DFT results

non-crystalline In–Ga–Zn oxide with [In]:[Ga]:[Zn] = 1:4:1, O atom (neighbours Ga at 1.96 Å (which has 4 O), Ga at 1.96 Å (4 O), In at 2.19 Å (5 O), Zn at 2.21 Å (5 O); 3.25 Å from the defect) at interstitial H (charge -1; as H on metal; nearest metals In at 1.8 Å, In at 3.0 Å, Ga at 3.1 Å, Ga at 3.2 Å and Ga at 3.2 Å)
functional: r2SCAN
remark: not checked against measurements; a learned potential made the glass; usually not the lowest form at this charge; includes a lasting rearrangement of the glass; without the cell's charged background, about 0.2 eV higher per unit of positive charge; with the core hole its sign may differ
initial-state contribution to the O 1s binding energy shift from the average over O atoms in the defect-free film: 0.45 eV
defect-induced initial-state shift in the O 1s binding energy of the same atom: 0.74 eV

amorphous oxide of Ga and Zn in the atomic ratio 5:1, O atom (bonded to 2 Ga and 1 Zn; 2.78 Å from the defect) at an O vacancy holding one H (charge -1; as H on metal; the missing O was bonded to 3 Ga; nearest metals Ga at 1.8 Å, Ga at 1.8 Å, Ga at 2.5 Å, Ga at 3.4 Å and Ga at 3.7 Å)
functional: r2SCAN
remark: not checked against measurements; a learned potential made the glass; metals trap two of the electrons; without the cell's charged background, about 0.2 eV higher per unit of positive charge; with the core hole its sign may differ
initial-state contribution to the O 1s binding energy shift from the average over O atoms in the defect-free film: 0.17 eV
defect-induced initial-state shift in the O 1s binding energy of the same atom: -0.06 eV

amorphous oxide of In and Ga in the atomic ratio 1:2, O atom (bonded to 1 In and 2 Ga; 2.74 Å from the defect) at an O vacancy holding two H (charge 0; as two H on metals; the missing O was bonded to 2 Ga; nearest metals Ga at 1.7 Å, Ga at 1.9 Å, Ga at 2.6 Å, In at 3.4 Å and In at 3.5 Å)
functional: r2SCAN
remark: not checked against measurements; a learned potential made the glass; includes a lasting rearrangement of the glass; with the core hole its sign may differ
initial-state contribution to the O 1s binding energy shift from the average over O atoms in the defect-free film: 0.19 eV
defect-induced initial-state shift in the O 1s binding energy of the same atom: 0.13 eV

amorphous oxide of Ga and Zn in the atomic ratio 1:1, O atom (bonded to 2 Ga and 2 Zn; 3.10 Å from the defect) at an O vacancy holding two H (charge +2; as one H on metal and a hydroxyl; the missing O was bonded to 2 Ga and 1 Zn; nearest metals Ga at 1.7 Å, Ga at 1.9 Å, Zn at 2.3 Å, Zn at 2.7 Å and Ga at 3.4 Å)
functional: r2SCAN
remark: not checked against measurements; a learned potential made the glass; without the cell's charged background, about 0.2 eV higher per unit of positive charge; with the core hole its sign may differ
initial-state contribution to the O 1s binding energy shift from the average over O atoms in the defect-free film: 0.59 eV
defect-induced initial-state shift in the O 1s binding energy of the same atom: 0.10 eV

amorphous Ga-Zn oxide (Ga:Zn = 1:2), O atom (bonded to 1 Ga and 3 Zn; 3.58 Å from the defect) at an O vacancy holding one H (charge -1; as H on metal; the missing O was bonded to 4 Zn; nearest metals Zn at 1.7 Å, Zn at 2.0 Å, Zn at 2.3 Å, Zn at 2.7 Å and Zn at 3.3 Å)
functional: r2SCAN
remark: not checked against measurements; a learned potential made the glass; it may ionize in a larger cell; metals trap two of the electrons, and in HSE06 such forms are almost never as stable as charge +1; includes a lasting rearrangement of the glass; without the cell's charged background, about 0.2 eV higher per unit of positive charge; with the core hole its sign may differ
initial-state contribution to the O 1s binding energy shift from the average over O atoms in the defect-free film: -0.28 eV
defect-induced initial-state shift in the O 1s binding energy of the same atom: -0.59 eV

amorphous oxide of Ga and Zn in the atomic ratio 2:1, O atom (of a hydroxyl; neighbours Ga at 1.84 Å (which has 4 O), Ga at 1.93 Å (5 O); H at 1.008 Å; 1.01 Å from the defect) at interstitial H (charge +1; as a hydroxyl; nearest metals Ga at 2.3 Å, Ga at 2.5 Å, Ga at 2.5 Å, Ga at 2.7 Å and Zn at 2.8 Å)
functional: r2SCAN
remark: not checked against measurements; a learned potential made the glass; includes a lasting rearrangement of the glass; without the cell's charged background, about 0.2 eV higher per unit of positive charge; with the core hole its sign may differ
initial-state contribution to the O 1s binding energy shift from the average over O atoms in the defect-free film: 0.66 eV
defect-induced initial-state shift in the O 1s binding energy of the same atom: 0.99 eV

amorphous oxide of In and Ga in the atomic ratio 2:1, O atom (bonded to 3 In and 1 Ga; 3.90 Å from the defect) at interstitial H (charge -1; as H on metal; nearest metals In at 1.8 Å, In at 2.0 Å, In at 3.0 Å, In at 3.4 Å and Ga at 3.5 Å)
functional: r2SCAN
remark: not checked against measurements; a learned potential made the glass; usually not the lowest form at this charge; includes a lasting rearrangement of the glass; without the cell's charged background, about 0.2 eV higher per unit of positive charge; with the core hole its sign may differ
initial-state contribution to the O 1s binding energy shift from the average over O atoms in the defect-free film: 0.45 eV
defect-induced initial-state shift in the O 1s binding energy of the same atom: 0.04 eV

non-crystalline In–Ga–Zn oxide with [In]:[Ga]:[Zn] = 5:1:3, O atom (bonded to 2 In and 2 Zn; 3.43 Å from the defect) at an O vacancy holding one H (charge -1; as H on metal; the missing O was bonded to 2 In and 2 Zn; nearest metals Zn at 1.7 Å, Zn at 2.0 Å, In at 2.3 Å, In at 2.4 Å and Ga at 3.5 Å)
functional: r2SCAN
remark: not checked against measurements; a learned potential made the glass; it may ionize in a larger cell; metals trap two of the electrons, and in HSE06 such forms are almost never as stable as charge +1; without the cell's charged background, about 0.2 eV higher per unit of positive charge; with the core hole its sign may differ
initial-state contribution to the O 1s binding energy shift from the average over O atoms in the defect-free film: 0.25 eV
defect-induced initial-state shift in the O 1s binding energy of the same atom: 0.03 eV

amorphous oxide of In and Zn in the atomic ratio 5:1, O atom (neighbours Zn at 2.09 Å (which has 4 O), In at 2.11 Å (5 O), Zn at 2.15 Å (5 O), In at 2.17 Å (6 O)), defect-free, quenched sample 3
functional: r2SCAN
remark: not checked against measurements; a learned potential made the glass
initial-state contribution to the O 1s binding energy shift from the average over O atoms in the defect-free film: -0.17 eV

non-crystalline In–Ga–Zn oxide with [In]:[Ga]:[Zn] = 4:1:1, O atom (bonded to 1 In, 1 Ga and 1 Zn; 3.32 Å from the defect) at an O vacancy holding one H (charge +1; as H on metal; the missing O was bonded to 2 In and 1 Ga; nearest metals Ga at 1.7 Å, In at 2.4 Å, In at 2.6 Å, In at 3.3 Å and In at 3.6 Å)
functional: r2SCAN
remark: not checked against measurements; a learned potential made the glass; without the cell's charged background, about 0.2 eV higher per unit of positive charge; with the core hole its sign may differ
initial-state contribution to the O 1s binding energy shift from the average over O atoms in the defect-free film: -0.13 eV
defect-induced initial-state shift in the O 1s binding energy of the same atom: 0.22 eV

amorphous oxide of In and Ga in the atomic ratio 3:1, O atom (bonded to 3 In and 1 Ga; 2.92 Å from the defect) at an O vacancy (charge +2; the missing O was bonded to 3 In and 1 Ga; nearest metals In at 2.1 Å, Ga at 2.4 Å, In at 2.5 Å, In at 2.7 Å and Ga at 3.3 Å)
functional: r2SCAN
remark: not checked against measurements; a learned potential made the glass; without the cell's charged background, about 0.2 eV higher per unit of positive charge; with the core hole its sign may differ
initial-state contribution to the O 1s binding energy shift from the average over O atoms in the defect-free film: 0.25 eV
defect-induced initial-state shift in the O 1s binding energy of the same atom: 0.20 eV

non-crystalline In–Ga–Zn oxide with [In]:[Ga]:[Zn] = 2:3:1, O atom (bonded to 1 In, 1 Ga and 1 Zn; 2.86 Å from the defect) at an O vacancy holding one H (charge +1; as H on metal; the missing O was bonded to 1 In, 1 Ga and 2 Zn; nearest metals Zn at 1.9 Å, Zn at 2.0 Å, Ga at 2.1 Å, In at 2.4 Å and In at 3.3 Å)
functional: r2SCAN
remark: not checked against measurements; a learned potential made the glass; without the cell's charged background, about 0.2 eV higher per unit of positive charge; with the core hole its sign may differ
initial-state contribution to the O 1s binding energy shift from the average over O atoms in the defect-free film: -0.03 eV
defect-induced initial-state shift in the O 1s binding energy of the same atom: 0.01 eV

non-crystalline In–Ga–Zn oxide with [In]:[Ga]:[Zn] = 3:1:1, O atom (bonded to 3 In; 3.20 Å from the defect) at interstitial H (charge +1; as a hydroxyl; nearest metals Ga at 2.4 Å, In at 2.6 Å, Ga at 2.6 Å, In at 2.9 Å and In at 2.9 Å)
functional: r2SCAN
remark: not checked against measurements; a learned potential made the glass; without the cell's charged background, about 0.2 eV higher per unit of positive charge; with the core hole its sign may differ
initial-state contribution to the O 1s binding energy shift from the average over O atoms in the defect-free film: -0.16 eV
defect-induced initial-state shift in the O 1s binding energy of the same atom: 0.04 eV

amorphous In-Ga-Zn oxide (In:Ga:Zn = 3:2:1), O atom (bonded to 1 In, 1 Ga and 1 Zn; 2.61 Å from the defect) at an O vacancy (charge +2; the missing O was bonded to 1 In, 2 Ga and 1 Zn; nearest metals In at 2.3 Å, Zn at 2.4 Å, Ga at 2.6 Å, Ga at 2.7 Å and Ga at 3.1 Å)
functional: r2SCAN
remark: not checked against measurements; a learned potential made the glass; without the cell's charged background, about 0.2 eV higher per unit of positive charge; with the core hole its sign may differ
initial-state contribution to the O 1s binding energy shift from the average over O atoms in the defect-free film: 0.26 eV
defect-induced initial-state shift in the O 1s binding energy of the same atom: 0.24 eV

amorphous In-Ga-Zn oxide (In:Ga:Zn = 2:1:3), O atom (bonded to 4 Zn; 3.06 Å from the defect) at an O vacancy holding one H (charge +1; as H on metal; the missing O was bonded to 1 Ga and 3 Zn; nearest metals Zn at 1.8 Å, Zn at 2.0 Å, Zn at 2.3 Å, Ga at 2.9 Å and Zn at 3.4 Å)
functional: r2SCAN
remark: not checked against measurements; a learned potential made the glass; without the cell's charged background, about 0.2 eV higher per unit of positive charge; with the core hole its sign may differ
initial-state contribution to the O 1s binding energy shift from the average over O atoms in the defect-free film: -0.18 eV
defect-induced initial-state shift in the O 1s binding energy of the same atom: 0.03 eV

amorphous oxide of In and Zn in the atomic ratio 2:1, O atom (bonded to 1 In and 2 Zn; to 3 In and 1 Zn without the defect; 3.70 Å from the defect) at an O vacancy (charge +2; the missing O was bonded to 1 In and 3 Zn; nearest metals Zn at 1.9 Å, Zn at 2.3 Å, Zn at 2.4 Å, In at 2.5 Å and In at 3.3 Å)
functional: r2SCAN
remark: not checked against measurements; a learned potential made the glass; without the cell's charged background, about 0.2 eV higher per unit of positive charge; with the core hole its sign may differ
initial-state contribution to the O 1s binding energy shift from the average over O atoms in the defect-free film: 0.07 eV
defect-induced initial-state shift in the O 1s binding energy of the same atom: 0.46 eV

non-crystalline In–Ga–Zn oxide with [In]:[Ga]:[Zn] = 1:2:1, O atom (bonded to 3 Ga and 1 Zn; 2.72 Å from the defect) at an O vacancy holding two H (charge 0; as two H on metals; the missing O was bonded to 2 Ga and 1 Zn; nearest metals Ga at 1.7 Å, Zn at 2.6 Å, Ga at 2.6 Å, Ga at 3.1 Å and Ga at 3.1 Å)
functional: r2SCAN
remark: not checked against measurements; a learned potential made the glass; includes a lasting rearrangement of the glass; with the core hole its sign may differ
initial-state contribution to the O 1s binding energy shift from the average over O atoms in the defect-free film: 0.10 eV
defect-induced initial-state shift in the O 1s binding energy of the same atom: -0.48 eV

amorphous InGaZnO4 with a low mass density of 5.53 g cm⁻³, O atom (neighbours Ga at 1.84 Å (which has 4 O), Zn at 2.04 Å (5 O), In at 2.15 Å (5 O), In at 2.50 Å (5 O); 2.38 Å from the defect) at an O vacancy with one H 4.3 Å away (charge +1; as H on metal; the missing O was bonded to 3 Ga and 1 Zn; the metals nearest to the vacant site are Ga at 2.1 Å, Zn at 2.2 Å, Ga at 2.4 Å, Ga at 2.5 Å and Ga at 3.1 Å)
functional: r2SCAN
remark: not checked against measurements; a learned potential made the glass; the structure isn't a minimum in HSE06; without the cell's charged background, about 0.2 eV higher per unit of positive charge; with the core hole its sign may differ
initial-state contribution to the O 1s binding energy shift from the average over O atoms in the defect-free film: 0.34 eV
defect-induced initial-state shift in the O 1s binding energy of the same atom: 0.75 eV

amorphous oxide of In and Ga in the atomic ratio 1:5, O atom (bonded to 1 In and 2 Ga; 3.06 Å from the defect) at an O vacancy (charge +2; the missing O was bonded to 1 In and 2 Ga; nearest metals Ga at 2.2 Å, In at 2.3 Å, Ga at 2.7 Å, Ga at 2.9 Å and Ga at 3.3 Å)
functional: r2SCAN
remark: not checked against measurements; a learned potential made the glass; without the cell's charged background, about 0.2 eV higher per unit of positive charge; with the core hole its sign may differ
initial-state contribution to the O 1s binding energy shift from the average over O atoms in the defect-free film: 0.79 eV
defect-induced initial-state shift in the O 1s binding energy of the same atom: 0.43 eV

non-crystalline In–Ga–Zn oxide with [In]:[Ga]:[Zn] = 1:1:2, O vacancy holding one H (charge -1; with two electrons trapped on metals)
functional: r2SCAN
remark: not checked against measurements; a learned potential made the glass; without the cell's charged background, about 0.2 eV higher per unit of positive charge; with the core hole its sign may differ; most sites may ionize in a larger cell; some sites include a lasting rearrangement of the glass; most sites are probably less stable than at charge +1
O 1s core-level shift ΔEB in the initial-state approximation, averaged over all O within 4 Å of the defect and referenced to those atoms without the defect (mean value for 29 sites): -0.06 eV
minimum over 29 defect sites of the mean initial-state O 1s core-level binding-energy shift of O atoms within 4 Å of the defect, relative to the same atoms without the defect: -0.22 eV
initial-state O 1s binding energy shift (averaged over O atoms within 4 Å of the defect, relative to the same atoms in the defect-free structure, maximum of 29 sites): 0.18 eV

non-crystalline In–Ga–Zn oxide with [In]:[Ga]:[Zn] = 10:1:1, O atom (bonded to 4 In; 3.55 Å from the defect) at an O vacancy with one H 2.7 Å away (charge -1; as H on metal; the missing O was bonded to 3 In; the metals nearest to the vacant site are Ga at 1.6 Å, In at 2.1 Å, In at 2.1 Å, In at 2.2 Å and In at 3.9 Å)
functional: r2SCAN
remark: not checked against measurements; a learned potential made the glass; it may ionize in a larger cell; metals trap two of the electrons, and in HSE06 such forms are almost never as stable as charge +1; without the cell's charged background, about 0.2 eV higher per unit of positive charge; with the core hole its sign may differ
initial-state contribution to the O 1s binding energy shift from the average over O atoms in the defect-free film: 0.20 eV
defect-induced initial-state shift in the O 1s binding energy of the same atom: 0.03 eV

amorphous In-Ga oxide (In:Ga = 1:1), O atom (bonded to 1 In and 3 Ga; to 1 In and 2 Ga without the defect; 2.99 Å from the defect) at an O vacancy holding two H (charge 0; as two H on metals; the missing O was bonded to 2 In and 1 Ga; nearest metals Ga at 1.7 Å, In at 2.2 Å, In at 2.2 Å, In at 3.6 Å and Ga at 3.7 Å)
functional: r2SCAN
remark: not checked against measurements; a learned potential made the glass; with the core hole its sign may differ
initial-state contribution to the O 1s binding energy shift from the average over O atoms in the defect-free film: -0.07 eV
defect-induced initial-state shift in the O 1s binding energy of the same atom: 0.10 eV

amorphous In2O3 (a-In2O3), O atom (bonded to 3 In; 3.77 Å from the defect) at an O vacancy with one H 2.8 Å away (charge -1; as H on metal; the missing O was bonded to 4 In; the metals nearest to the vacant site are In at 1.8 Å, In at 2.1 Å, In at 2.1 Å, In at 2.6 Å and In at 3.7 Å)
functional: r2SCAN
remark: not checked against measurements; a learned potential made the glass; it may ionize in a larger cell; metals trap two of the electrons, and in HSE06 such forms are almost never as stable as charge +1; without the cell's charged background, about 0.2 eV higher per unit of positive charge; with the core hole its sign may differ
initial-state contribution to the O 1s binding energy shift from the average over O atoms in the defect-free film: -0.24 eV
defect-induced initial-state shift in the O 1s binding energy of the same atom: 0.05 eV

amorphous oxide of In and Zn in the atomic ratio 1:5, O atom (bonded to 4 Zn; 3.61 Å from the defect) at an O vacancy (charge 0; the missing O was bonded to 4 Zn; nearest metals Zn at 1.7 Å, Zn at 1.8 Å, Zn at 1.9 Å, Zn at 2.1 Å and Zn at 3.2 Å)
functional: r2SCAN
remark: not checked against measurements; a learned potential made the glass; it may ionize in a larger cell; with the core hole its sign may differ
initial-state contribution to the O 1s binding energy shift from the average over O atoms in the defect-free film: 0.00 eV
defect-induced initial-state shift in the O 1s binding energy of the same atom: 0.01 eV

amorphous In-Ga-Zn oxide (In:Ga:Zn = 1:3:6), O atom (bonded to 4 Zn; 2.75 Å from the defect) at an O vacancy with one H 2.5 Å away (charge -1; as H on metal; the missing O was bonded to 1 Ga and 2 Zn; the metals nearest to the vacant site are Zn at 1.3 Å, Ga at 1.7 Å, Ga at 2.8 Å, Zn at 2.9 Å and Zn at 3.4 Å)
functional: r2SCAN
remark: not checked against measurements; a learned potential made the glass; metals trap two of the electrons, and in HSE06 such forms are almost never as stable as charge +1; without the cell's charged background, about 0.2 eV higher per unit of positive charge; with the core hole its sign may differ
initial-state contribution to the O 1s binding energy shift from the average over O atoms in the defect-free film: -0.09 eV
defect-induced initial-state shift in the O 1s binding energy of the same atom: -0.15 eV

amorphous In-Zn oxide (In:Zn = 1:1), O atom (bonded to 1 In and 3 Zn; 2.58 Å from the defect) at an O vacancy (charge +2; the missing O was bonded to 2 In and 2 Zn; nearest metals In at 2.4 Å, In at 2.7 Å, Zn at 2.7 Å, Zn at 2.7 Å and Zn at 2.7 Å)
functional: r2SCAN
remark: not checked against measurements; a learned potential made the glass; without the cell's charged background, about 0.2 eV higher per unit of positive charge; with the core hole its sign may differ
initial-state contribution to the O 1s binding energy shift from the average over O atoms in the defect-free film: 0.36 eV
defect-induced initial-state shift in the O 1s binding energy of the same atom: 0.23 eV